Calculations on BiAlPd₂Zr₂ in I4̄2d with r2SCAN (remark: signs depend on the cell's orientation) yield a d14 of -2.7 pC/N and a d36 of -1.5 pC/N.